The (001) surface of MgCuP (P4/nmm) (6.1 Å film) was studied in sX-LDA, where its E_vac − E_CBM equals 3.1 eV.